Computed values

Q: What does binary-encounter-Bethe (BEB) theory on G0W0 levels//ωB97X-D3(BJ) give for gaseous ReH2 (name: rhenium dihydride) (remark: not checked against measurements; a ground state's spin is unsure)?
A: The total electron ionization cross section at 10 eV is 0.127 Å², the total electron ionization cross section at 12 eV is 0.765 Å², the total electron ionization cross section at 15 eV is 2.16 Å², the total electron ionization cross section at 20 eV is 4.04 Å², the total electron ionization cross section at 30 eV is 6.07 Å² and the total electron ionization cross section at 50 eV is 7.22 Å².

Task: estimate the binary-encounter-Bethe (BEB) theory on G0W0 levels//ωB97X-D3(BJ) result for gaseous FeCpCl(CO) (name: carbonylchloro(cyclopentadienyl)iron) (remark: not checked against measurements; a ground state's spin is unsure).
Answer: total electron ionization cross section at 10 eV 0.279 Å², total electron ionization cross section at 12 eV 1.35 Å², total electron ionization cross section at 15 eV 3.34 Å², total electron ionization cross section at 20 eV 7.37 Å², total electron ionization cross section at 30 eV 13.8 Å² and total electron ionization cross section at 50 eV 19.6 Å²

Task: estimate the binary-encounter-Bethe (BEB) theory on G0W0 levels//ωB97X-D3(BJ) result for gaseous TeEtCl (name: chloro(ethyl)tellurium) (remark: not checked against measurements).
Answer: total electron ionization cross section at 10 eV 0.595 Å², total electron ionization cross section at 12 eV 1.40 Å², total electron ionization cross section at 15 eV 3.48 Å², total electron ionization cross section at 20 eV 7.06 Å², total electron ionization cross section at 30 eV 11.7 Å² and total electron ionization cross section at 50 eV 14.8 Å²

Q: What does binary-encounter-Bethe (BEB) theory on G0W0 levels//ωB97X-D3(BJ) give for gaseous PEt2 (name: diethylphosphorus) (remark: not checked against measurements)?
A: The total electron ionization cross section at 10 eV is 0.351 Å², the total electron ionization cross section at 12 eV is 1.09 Å², the total electron ionization cross section at 15 eV is 2.85 Å², the total electron ionization cross section at 20 eV is 6.64 Å², the total electron ionization cross section at 30 eV is 11.9 Å² and the total electron ionization cross section at 50 eV is 15.8 Å².

Q: What does binary-encounter-Bethe (BEB) theory on Hartree-Fock orbitals with an ωB97M-V threshold give for gaseous RuH(CO)2 (name: dicarbonylhydridoruthenium) (remark: not checked against measurements)?
A: The total electron ionization cross section at 10 eV is 0.411 Å² and the total electron ionization cross section at 12 eV is 1.12 Å².

Q: What does binary-encounter-Bethe (BEB) theory on G0W0 levels//ωB97X-D3(BJ) give for gaseous PHBr (name: bromohydridophosphorus) (remark: not checked against measurements)?
A: The total electron ionization cross section at 10 eV is 0.0940 Å², the total electron ionization cross section at 12 eV is 0.583 Å², the total electron ionization cross section at 15 eV is 2.06 Å², the total electron ionization cross section at 20 eV is 4.25 Å², the total electron ionization cross section at 30 eV is 6.92 Å² and the total electron ionization cross section at 50 eV is 8.53 Å².

Q: What does binary-encounter-Bethe (BEB) theory on G0W0 levels//ωB97X-D3(BJ) give for gaseous MoCl3(NEt2) (name: trichloro(diethylamido)molybdenum) (remark: not checked against measurements)?
A: The total electron ionization cross section at 10 eV is 0.273 Å², the total electron ionization cross section at 12 eV is 1.15 Å², the total electron ionization cross section at 15 eV is 4.69 Å², the total electron ionization cross section at 20 eV is 11.5 Å², the total electron ionization cross section at 30 eV is 20.9 Å² and the total electron ionization cross section at 50 eV is 28.3 Å².

Task: estimate the binary-encounter-Bethe (BEB) theory on G0W0 levels//ωB97X-D3(BJ) result for gaseous SiMeBr2 (name: dibromo(methyl)silicon) (remark: not checked against measurements).
Answer: total electron ionization cross section at 10 eV 0.193 Å², total electron ionization cross section at 12 eV 0.907 Å², total electron ionization cross section at 15 eV 3.19 Å², total electron ionization cross section at 20 eV 7.06 Å², total electron ionization cross section at 30 eV 11.8 Å² and total electron ionization cross section at 50 eV 14.9 Å²

Q: What does binary-encounter-Bethe (BEB) theory on Hartree-Fock orbitals with an ωB97M-V threshold give for gaseous AsH2(hmds) (name: (bis(trimethylsilyl)amino)arsine) (remark: not checked against measurements)?
A: The total electron ionization cross section at 10 eV is 0.298 Å², the total electron ionization cross section at 12 eV is 1.14 Å², the total electron ionization cross section at 15 eV is 3.71 Å², the total electron ionization cross section at 20 eV is 10.8 Å², the total electron ionization cross section at 30 eV is 20.7 Å² and the total electron ionization cross section at 50 eV is 28.5 Å².

Task: estimate the binary-encounter-Bethe (BEB) theory on G0W0 levels//ωB97X-D3(BJ) result for gaseous InO (name: indium monoxide) (remark: not checked against measurements).
Answer: total electron ionization cross section at 10 eV 0.0979 Å², total electron ionization cross section at 12 eV 0.500 Å², total electron ionization cross section at 15 eV 1.31 Å², total electron ionization cross section at 20 eV 2.48 Å², total electron ionization cross section at 30 eV 4.04 Å² and total electron ionization cross section at 50 eV 5.61 Å²

Q: What does binary-encounter-Bethe (BEB) theory on G0W0 levels//ωB97X-D3(BJ) give for gaseous Fe(C2Me2)(CO)3 (name: (2-butyne)tricarbonyliron) (remark: not checked against measurements)?
A: The total electron ionization cross section at 10 eV is 0.433 Å², the total electron ionization cross section at 12 eV is 1.31 Å², the total electron ionization cross section at 15 eV is 2.63 Å², the total electron ionization cross section at 20 eV is 6.98 Å², the total electron ionization cross section at 30 eV is 14.1 Å² and the total electron ionization cross section at 50 eV is 20.7 Å².

Q: What does binary-encounter-Bethe (BEB) theory on G0W0 levels//ωB97X-D3(BJ) give for gaseous Ge(NH2)4 (name: tetraaminogermane) (remark: not checked against measurements)?
A: The total electron ionization cross section at 10 eV is 0.133 Å², the total electron ionization cross section at 12 eV is 0.903 Å², the total electron ionization cross section at 15 eV is 2.48 Å², the total electron ionization cross section at 20 eV is 5.56 Å², the total electron ionization cross section at 30 eV is 10.1 Å² and the total electron ionization cross section at 50 eV is 13.9 Å².

Task: estimate the binary-encounter-Bethe (BEB) theory on Hartree-Fock orbitals with an ωB97M-V threshold result for gaseous Ti(OtBu)4 (name: tetrakis(tert-butoxo)titanium) (remark: not checked against measurements).
Answer: total electron ionization cross section at 10 eV 0.108 Å², total electron ionization cross section at 12 eV 0.492 Å², total electron ionization cross section at 15 eV 3.40 Å², total electron ionization cross section at 20 eV 13.7 Å², total electron ionization cross section at 30 eV 30.3 Å² and total electron ionization cross section at 50 eV 45.2 Å²

Task: estimate the binary-encounter-Bethe (BEB) theory on G0W0 levels//ωB97X-D3(BJ) result for gaseous SiCl3(NEtMe) (name: trichloro(ethylmethylamino)silane) (remark: not checked against measurements).
Answer: total electron ionization cross section at 10 eV 0.0779 Å², total electron ionization cross section at 12 eV 0.386 Å², total electron ionization cross section at 15 eV 2.74 Å², total electron ionization cross section at 20 eV 8.29 Å², total electron ionization cross section at 30 eV 16.2 Å² and total electron ionization cross section at 50 eV 22.5 Å²

Task: estimate the binary-encounter-Bethe (BEB) theory on G0W0 levels//ωB97X-D3(BJ) result for gaseous B(OH)2 (name: dihydroxoboron) (remark: not checked against measurements).
Answer: total electron ionization cross section at 10 eV 0.125 Å², total electron ionization cross section at 12 eV 0.302 Å², total electron ionization cross section at 15 eV 0.657 Å², total electron ionization cross section at 20 eV 1.72 Å², total electron ionization cross section at 30 eV 3.47 Å² and total electron ionization cross section at 50 eV 5.13 Å²

Task: estimate the binary-encounter-Bethe (BEB) theory on Hartree-Fock orbitals with an ωB97M-V threshold result for gaseous Y(iPr)Cl2 (name: dichloro(isopropyl)yttrium) (remark: not checked against measurements).
Answer: total electron ionization cross section at 10 eV 0.302 Å², total electron ionization cross section at 12 eV 0.720 Å², total electron ionization cross section at 15 eV 2.99 Å², total electron ionization cross section at 20 eV 7.30 Å², total electron ionization cross section at 30 eV 13.0 Å² and total electron ionization cross section at 50 eV 17.6 Å²

Q: What does binary-encounter-Bethe (BEB) theory on G0W0 levels//ωB97X-D3(BJ) give for gaseous Pd(CO)4 (name: tetracarbonylpalladium) (remark: not checked against measurements)?
A: The total electron ionization cross section at 10 eV is 0.327 Å², the total electron ionization cross section at 12 eV is 1.13 Å², the total electron ionization cross section at 15 eV is 2.35 Å², the total electron ionization cross section at 20 eV is 5.40 Å², the total electron ionization cross section at 30 eV is 10.9 Å² and the total electron ionization cross section at 50 eV is 16.0 Å².

Task: estimate the binary-encounter-Bethe (BEB) theory on G0W0 levels//ωB97X-D3(BJ) result for gaseous AsH2Me (name: methylarsine) (remark: not checked against measurements).
Answer: total electron ionization cross section at 10 eV 0.0614 Å², total electron ionization cross section at 12 eV 0.474 Å², total electron ionization cross section at 15 eV 1.60 Å², total electron ionization cross section at 20 eV 3.67 Å², total electron ionization cross section at 30 eV 6.38 Å² and total electron ionization cross section at 50 eV 8.14 Å²

Q: What does binary-encounter-Bethe (BEB) theory on G0W0 levels//ωB97X-D3(BJ) give for gaseous SiClI2 (name: chlorodiiodosilyl radical) (remark: not checked against measurements)?
A: The total electron ionization cross section at 10 eV is 0.201 Å², the total electron ionization cross section at 12 eV is 1.67 Å², the total electron ionization cross section at 15 eV is 4.83 Å², the total electron ionization cross section at 20 eV is 9.38 Å², the total electron ionization cross section at 30 eV is 14.6 Å² and the total electron ionization cross section at 50 eV is 17.6 Å².

Q: What does binary-encounter-Bethe (BEB) theory on G0W0 levels//ωB97X-D3(BJ) give for gaseous NsBu2 (name: di-sec-butylaminyl radical) (remark: not checked against measurements)?
A: The total electron ionization cross section at 10 eV is 0.0942 Å², the total electron ionization cross section at 12 eV is 0.528 Å², the total electron ionization cross section at 15 eV is 2.90 Å², the total electron ionization cross section at 20 eV is 8.70 Å², the total electron ionization cross section at 30 eV is 17.3 Å² and the total electron ionization cross section at 50 eV is 24.2 Å².

Q: What does binary-encounter-Bethe (BEB) theory on G0W0 levels//ωB97X-D3(BJ) give for gaseous SiH2(CF3) (name: dihydrido(trifluoromethyl)silicon) (remark: not checked against measurements)?
A: The total electron ionization cross section at 10 eV is 0.0256 Å², the total electron ionization cross section at 12 eV is 0.222 Å², the total electron ionization cross section at 15 eV is 0.715 Å², the total electron ionization cross section at 20 eV is 2.18 Å², the total electron ionization cross section at 30 eV is 5.01 Å² and the total electron ionization cross section at 50 eV is 7.66 Å².

Task: estimate the binary-encounter-Bethe (BEB) theory on G0W0 levels//ωB97X-D3(BJ) result for gaseous Pt(CO)2(thf) (name: dicarbonyl(tetrahydrofuran)platinum) (remark: not checked against measurements).
Answer: total electron ionization cross section at 10 eV 0.623 Å², total electron ionization cross section at 12 eV 1.87 Å², total electron ionization cross section at 15 eV 4.27 Å², total electron ionization cross section at 20 eV 9.45 Å², total electron ionization cross section at 30 eV 17.5 Å² and total electron ionization cross section at 50 eV 24.3 Å²

Q: What does binary-encounter-Bethe (BEB) theory on G0W0 levels//ωB97X-D3(BJ) give for gaseous ScH2(NH2) (name: amidodihydridoscandium) (remark: not checked against measurements)?
A: The total electron ionization cross section at 10 eV is 0.0634 Å², the total electron ionization cross section at 12 eV is 0.899 Å², the total electron ionization cross section at 15 eV is 2.26 Å², the total electron ionization cross section at 20 eV is 4.18 Å², the total electron ionization cross section at 30 eV is 6.38 Å² and the total electron ionization cross section at 50 eV is 7.87 Å².

Task: estimate the binary-encounter-Bethe (BEB) theory on G0W0 levels//ωB97X-D3(BJ) result for gaseous SiCl3(NEt2) (name: trichloro(diethylamino)silane) (remark: not checked against measurements).
Answer: total electron ionization cross section at 10 eV 0.0972 Å², total electron ionization cross section at 12 eV 0.421 Å², total electron ionization cross section at 15 eV 3.04 Å², total electron ionization cross section at 20 eV 9.26 Å², total electron ionization cross section at 30 eV 18.1 Å² and total electron ionization cross section at 50 eV 25.2 Å²

Q: What does binary-encounter-Bethe (BEB) theory on G0W0 levels//ωB97X-D3(BJ) give for gaseous TaF2 (name: tantalum difluoride) (remark: not checked against measurements; a ground state's spin is unsure)?
A: The total electron ionization cross section at 10 eV is 0.435 Å², the total electron ionization cross section at 12 eV is 1.02 Å², the total electron ionization cross section at 15 eV is 1.75 Å², the total electron ionization cross section at 20 eV is 3.29 Å², the total electron ionization cross section at 30 eV is 5.35 Å² and the total electron ionization cross section at 50 eV is 7.04 Å².